| Crystal | Symmetry | Theory | Result |
|---|---|---|---|
| tetragonal Sn5PSe4 | I4/mmm | r2SCAN+rVV10 | tin 5s occupation number per atom 1.8; DOS-weighted average of E − EF over occupied Sn 5s states -6.13 eV; tin 5p occupation number per atom 1.8; phosphorus 3p occupation number per atom 3.7; DOS-weighted average of E − EF over occupied P 3p states -3.01 eV; selenium 4p occupation number per atom 4.5 |
| rhombohedral VRh4Ge2 | R-3m | r2SCAN meta-GGA | germanium 4p occupation number per atom 2.8; DOS-weighted average of E − EF over occupied Ge 4p states -4.62 eV |
| cubic perovskite KMnF3 | Pm-3m | r2SCAN+U | potassium 3p occupation number per atom 6.0; occupied K 3p band center relative to the valence band maximum -12.65 eV; manganese 3d occupation number per atom 5.2; occupied Mn 3d band center relative to the valence band maximum -1.57 eV; fluorine 2p occupation number per atom 5.8; occupied F 2p band center relative to the valence band maximum -4.22 eV |
| rhombohedral YZr3Zn4 | R-3m | r2SCAN meta-GGA | yttrium 4d occupation number per atom 2.7; DOS-weighted average of E − EF over occupied Y 4d states -1.79 eV; zirconium 4d occupation number per atom 3.5; DOS-weighted average of E − EF over occupied Zr 4d states -1.51 eV; zinc 3d occupation number per atom 9.9; DOS-weighted average of E − EF over occupied Zn 3d states -7.16 eV |
| orthorhombic HfZrCu | Cmcm | r2SCAN meta-GGA | hafnium 5d occupation number per atom 3.1; DOS-weighted average of E − EF over occupied Hf 5d states -1.79 eV; zirconium 4d occupation number per atom 3.2; DOS-weighted average of E − EF over occupied Zr 4d states -1.80 eV; copper 3d occupation number per atom 9.7; DOS-weighted average of E − EF over occupied Cu 3d states -3.52 eV |
| LaAuGa2Al | Imm2 | r2SCAN meta-GGA | lanthanum 5d occupation number per atom 2.2; DOS-weighted average of E − EF over occupied La 5d states -2.42 eV; lanthanum 4f occupation number per atom 0.2; DOS-weighted average of E − EF over occupied La 4f states -1.68 eV; gold 5d occupation number per atom 9.5; DOS-weighted average of E − EF over occupied Au 5d states -5.64 eV |
| orthorhombic Y5FeAg2 | Pbam | r2SCAN meta-GGA | yttrium 4d occupation number per atom 2.1; DOS-weighted average of E − EF over occupied Y 4d states -1.37 eV; iron 3d occupation number per atom 6.8; DOS-weighted average of E − EF over occupied Fe 3d states -2.04 eV; silver 4d occupation number per atom 9.7; DOS-weighted average of E − EF over occupied Ag 4d states -5.14 eV |
| tetragonal Mo5GeB2 | I4/mcm | r2SCAN meta-GGA | boron 2p occupation number per atom 2.4; DOS-weighted average of E − EF over occupied B 2p states -4.43 eV |
| monoclinic Sc2ZrNbN4 | P2/m | r2SCAN meta-GGA | scandium 3d occupation number per atom 1.5; DOS-weighted average of E − EF over occupied Sc 3d states -4.18 eV; zirconium 4d occupation number per atom 2.3; DOS-weighted average of E − EF over occupied Zr 4d states -4.50 eV; niobium 4d occupation number per atom 3.4; DOS-weighted average of E − EF over occupied Nb 4d states -3.99 eV |
| orthorhombic C4H3BF2LiNO4 | Pnma | r2SCAN+rVV10 | boron 2p occupation number per atom 0.9; occupied B 2p band center relative to the valence band maximum -6.39 eV; carbon 2p occupation number per atom 2.3; occupied C 2p band center relative to the valence band maximum -4.45 eV; oxygen 2p occupation number per atom 4.7; occupied O 2p band center relative to the valence band maximum -3.37 eV |
| orthorhombic K3BrF2 | Immm | r2SCAN+rVV10 | potassium 3p occupation number per atom 6.0; occupied K 3p band center relative to the valence band maximum -10.84 eV; bromine 4p occupation number per atom 5.8; occupied Br 4p band center relative to the valence band maximum -0.50 eV; fluorine 2p occupation number per atom 5.9; occupied F 2p band center relative to the valence band maximum -1.21 eV |
| tetragonal La2Rh4Ga3Ge | P-4m2 | r2SCAN meta-GGA | gallium 4s occupation number per atom 1.1; DOS-weighted average of E − EF over occupied Ga 4s states -6.81 eV; gallium 4p occupation number per atom 2.0; DOS-weighted average of E − EF over occupied Ga 4p states -2.84 eV; germanium 4s occupation number per atom 1.3; DOS-weighted average of E − EF over occupied Ge 4s states -8.99 eV |
| monoclinic Ba2YbAmO6 | C2/m | r2SCAN meta-GGA | barium 5p occupation number per atom 5.9; occupied Ba 5p band center relative to the valence band maximum -11.33 eV; ytterbium 5d occupation number per atom 1.3; occupied Yb 5d band center relative to the valence band maximum -2.96 eV; ytterbium 4f occupation number per atom 13; occupied Yb 4f band center relative to the valence band maximum -1.49 eV |
| monoclinic TiAu4Zn | C2/m | r2SCAN meta-GGA | titanium 3d occupation number per atom 2.9; DOS-weighted average of E − EF over occupied Ti 3d states -2.25 eV; gold 5d occupation number per atom 9.7; DOS-weighted average of E − EF over occupied Au 5d states -4.91 eV; zinc 3d occupation number per atom 10; DOS-weighted average of E − EF over occupied Zn 3d states -7.57 eV |
| triclinic RbIrH2Cl8 | P-1 | r2SCAN+rVV10 | rubidium 4p occupation number per atom 6.0; occupied Rb 4p band center relative to the valence band maximum -9.15 eV; iridium 5d occupation number per atom 6.9; occupied Ir 5d band center relative to the valence band maximum -3.84 eV; hydrogen 1s occupation number per atom 0.4; occupied H 1s band center relative to the valence band maximum -5.64 eV |
| monoclinic C8H22I4N2Pb | P2_1/c | r2SCAN+rVV10 | lead 6p occupation number per atom 1.6; occupied Pb 6p band center relative to the valence band maximum -3.18 eV; carbon 2p occupation number per atom 3.1; occupied C 2p band center relative to the valence band maximum -5.08 eV; iodine 5p occupation number per atom 5.5; occupied I 5p band center relative to the valence band maximum -1.28 eV |
| orthorhombic CuMnSb2Se5 | Cmc2_1 | r2SCAN+rVV10 | antimony 5p occupation number per atom 2.5; selenium 4p occupation number per atom 4.6; DOS-weighted average of E − EF over occupied Se 4p states -3.11 eV |
| monoclinic U2(PO4)3 | Cc | r2SCAN+U | oxygen 2p occupation number per atom 4.8; occupied O 2p band center relative to the valence band maximum -4.69 eV |
| cubic Rb2AgGaF6 | Fm-3m | r2SCAN meta-GGA | rubidium 4p occupation number per atom 6.0; occupied Rb 4p band center relative to the valence band maximum -9.22 eV; silver 4d occupation number per atom 10; occupied Ag 4d band center relative to the valence band maximum -0.83 eV; gallium 4s occupation number per atom 0.4; occupied Ga 4s band center relative to the valence band maximum -7.10 eV |
| C28H24N2O2S | C2 | r2SCAN+rVV10 | nitrogen 2p occupation number per atom 3.5; occupied N 2p band center relative to the valence band maximum -5.57 eV; sulfur 3p occupation number per atom 4.0; occupied S 3p band center relative to the valence band maximum -2.21 eV |
| rhombohedral C12H30Cl3CoN6 | R-3 | r2SCAN+rVV10 | nitrogen 2p occupation number per atom 3.7; occupied N 2p band center relative to the valence band maximum -5.92 eV; hydrogen 1s occupation number per atom 0.6; occupied H 1s band center relative to the valence band maximum -5.93 eV; cobalt 3d occupation number per atom 7.4; occupied Co 3d band center relative to the valence band maximum -1.45 eV |
| tetragonal Y2Ni3IrP4 | P-4m2 | r2SCAN meta-GGA | yttrium 4d occupation number per atom 2.3; DOS-weighted average of E − EF over occupied Y 4d states -3.79 eV; nickel 3d occupation number per atom 8.8; DOS-weighted average of E − EF over occupied Ni 3d states -2.92 eV; iridium 5d occupation number per atom 7.9; DOS-weighted average of E − EF over occupied Ir 5d states -3.85 eV |
| cubic VCr4Al | F-43m | r2SCAN meta-GGA | vanadium 3d occupation number per atom 3.9; DOS-weighted average of E − EF over occupied V 3d states -1.50 eV; chromium 3d occupation number per atom 5.2; DOS-weighted average of E − EF over occupied Cr 3d states -2.11 eV; aluminum 3p occupation number per atom 2.4; DOS-weighted average of E − EF over occupied Al 3p states -3.36 eV |
| FeSb3(PO4)4 | Pm | r2SCAN+U | phosphorus 3p occupation number per atom 1.1; occupied P 3p band center relative to the valence band maximum -6.37 eV; oxygen 2p occupation number per atom 5.0; occupied O 2p band center relative to the valence band maximum -4.26 eV |
| tetragonal Nb5Fe4Si4 | I4/m | r2SCAN meta-GGA | niobium 4d occupation number per atom 4.4; DOS-weighted average of E − EF over occupied Nb 4d states -2.43 eV; iron 3d occupation number per atom 6.7; DOS-weighted average of E − EF over occupied Fe 3d states -2.81 eV; silicon 3p occupation number per atom 3.0; DOS-weighted average of E − EF over occupied Si 3p states -3.78 eV |
| rhombohedral KNa2SbCl6 | R3 | r2SCAN+rVV10 | potassium 3p occupation number per atom 6.0; occupied K 3p band center relative to the valence band maximum -11.95 eV; antimony 5s occupation number per atom 1.9; occupied Sb 5s band center relative to the valence band maximum -6.84 eV; antimony 5p occupation number per atom 1.9; chlorine 3p occupation number per atom 5.6 |
| trigonal Y3Cu2Zn | P-3m1 | r2SCAN meta-GGA | yttrium 4d occupation number per atom 2.3; DOS-weighted average of E − EF over occupied Y 4d states -1.93 eV; copper 3d occupation number per atom 9.7; DOS-weighted average of E − EF over occupied Cu 3d states -3.14 eV; zinc 3d occupation number per atom 9.9; DOS-weighted average of E − EF over occupied Zn 3d states -7.30 eV |
| rhombohedral ScCu9In2 | R-3m | r2SCAN meta-GGA | indium 5p occupation number per atom 2.6; DOS-weighted average of E − EF over occupied In 5p states -3.78 eV |
| orthorhombic FeCo2Pt5 | Pbam | r2SCAN meta-GGA | iron 3d occupation number per atom 6.5; DOS-weighted average of E − EF over occupied Fe 3d states -3.65 eV; cobalt 3d occupation number per atom 7.6; DOS-weighted average of E − EF over occupied Co 3d states -2.64 eV; platinum 5d occupation number per atom 9.0; DOS-weighted average of E − EF over occupied Pt 5d states -3.60 eV |
| monoclinic Sr2CrAmO6 | P2_1/c | r2SCAN+U | oxygen 2p occupation number per atom 4.9; occupied O 2p band center relative to the valence band maximum -2.96 eV |
| orthorhombic Li4P3 | Pnma | r2SCAN meta-GGA | phosphorus 3p occupation number per atom 4.1; DOS-weighted average of E − EF over occupied P 3p states -2.95 eV |
| C12H10Na2O6P2 | C2/c | r2SCAN+rVV10 | oxygen 2p occupation number per atom 5.1; occupied O 2p band center relative to the valence band maximum -3.26 eV |